Calculated properties

Crystal, Symmetry, Functional, Result
tetragonal Hf3Po2, #139, r²SCAN+rVV10, mean Bader charge (Hf) 0.64 e; mean Bader charge (Po) -0.96 e
tetragonal Ti3WNi2, #123, r2SCAN meta-GGA, mean Bader charge (Ti) 1.26 e; mean Bader charge (W) -1.29 e; mean Bader charge (Ni) -1.25 e
tetragonal Y5RhAg4, #123, r2SCAN meta-GGA, mean Bader charge (Y) 1.60 e; mean Bader charge (Rh) -1.87 e; mean Bader charge (Ag) -1.53 e
triclinic C6H10N3O6PZn, #2, r²SCAN+rVV10, mean Bader charge (Zn) 1.36 e; mean Bader charge (C) 0.67 e; mean Bader charge (P) 3.88 e; mean Bader charge (O) -1.44 e; mean Bader charge (N) -1.28 e; mean Bader charge (H) 0.32 e
trigonal Hf2CoCuGe2, #156, r2SCAN meta-GGA, mean Bader charge (Hf) 1.58 e; mean Bader charge (Co) -0.79 e; mean Bader charge (Cu) -0.55 e; mean Bader charge (Ge) -0.91 e
orthorhombic Y2PdPt, #26, r2SCAN meta-GGA, mean Bader charge (Y) 1.69 e; mean Bader charge (Pd) -1.49 e; mean Bader charge (Pt) -1.89 e
Ti2TaV2B6, Cmmm, r2SCAN meta-GGA, mean Bader charge (Ti) 1.39 e; mean Bader charge (Ta) 1.57 e; mean Bader charge (V) 0.98 e; mean Bader charge (B) -1.05 e
Mn2P3O10, P-1, r²SCAN+U, mean Bader charge (Mn) 1.78 e; mean Bader charge (P) 3.88 e; mean Bader charge (O) -1.52 e
triclinic C13H13NO2S, #2, r²SCAN+rVV10, mean Bader charge (C) 0.22 e; mean Bader charge (H) 0.05 e; mean Bader charge (O) -1.19 e; mean Bader charge (N) -1.32 e; mean Bader charge (S) 0.15 e
GdNiGe3, Cmmm, r2SCAN meta-GGA, mean Bader charge (Gd) 1.54 e; mean Bader charge (Ni) -0.51 e; mean Bader charge (Ge) -0.34 e
triclinic P2N7H12Br, #2, r²SCAN+rVV10, mean Bader charge (P) 3.68 e; mean Bader charge (N) -1.72 e; mean Bader charge (H) 0.45 e; mean Bader charge (Br) -0.74 e
tetragonal Mn3Co4Ga, #139, r2SCAN meta-GGA, mean Bader charge (Mn) 0.50 e; mean Bader charge (Co) -0.42 e; mean Bader charge (Ga) 0.20 e
rhombohedral Ti4NbNi5Sn5, #160, r2SCAN meta-GGA, mean Bader charge (Ti) 1.39 e; mean Bader charge (Nb) 1.14 e; mean Bader charge (Ni) -1.12 e; mean Bader charge (Sn) -0.23 e
tetragonal Sc2HfRh, #123, r2SCAN meta-GGA, mean Bader charge (Sc) 1.38 e; mean Bader charge (Hf) -0.83 e; mean Bader charge (Rh) -1.93 e
monoclinic Sc2Ru4Ga3, #12, r2SCAN meta-GGA, mean Bader charge (Sc) 1.53 e; mean Bader charge (Ru) -0.86 e; mean Bader charge (Ga) 0.13 e
triclinic TlAuI6, #2, r²SCAN+rVV10, mean Bader charge (Tl) 0.64 e; mean Bader charge (Au) 0.14 e; mean Bader charge (I) -0.13 e
orthorhombic BaAm2S4, #62, r²SCAN+rVV10, mean Bader charge (Ba) 1.47 e; mean Bader charge (Am) 1.75 e; mean Bader charge (S) -1.24 e
Mn2SnO4, Pbam, r²SCAN+U, mean Bader charge (Mn) 1.52 e; mean Bader charge (Sn) 2.53 e; mean Bader charge (O) -1.39 e
orthorhombic Mn2Ni, #62, r2SCAN meta-GGA, mean Bader charge (Mn) 0.37 e; mean Bader charge (Ni) -0.75 e
ScZrIrPt, F-43m, r2SCAN meta-GGA, mean Bader charge (Sc) 1.65 e; mean Bader charge (Zr) 1.77 e; mean Bader charge (Ir) -1.78 e; mean Bader charge (Pt) -1.64 e
rhombohedral K2PbBe2F8, #166, r2SCAN meta-GGA, mean Bader charge (K) 0.90 e; mean Bader charge (Pb) 1.66 e; mean Bader charge (Be) 1.78 e; mean Bader charge (F) -0.88 e
cubic perovskite YRh3B, -, r2SCAN meta-GGA, mean Bader charge (Y) 1.76 e; mean Bader charge (Rh) -0.56 e; mean Bader charge (B) -0.07 e
hexagonal Pt2Si3, #194, r2SCAN meta-GGA, mean Bader charge (Pt) -1.77 e; mean Bader charge (Si) 1.18 e
Pd5GeP, P4/mmm, r2SCAN meta-GGA, mean Bader charge (Pd) -0.09 e; mean Bader charge (Ge) 0.41 e; mean Bader charge (P) 0.05 e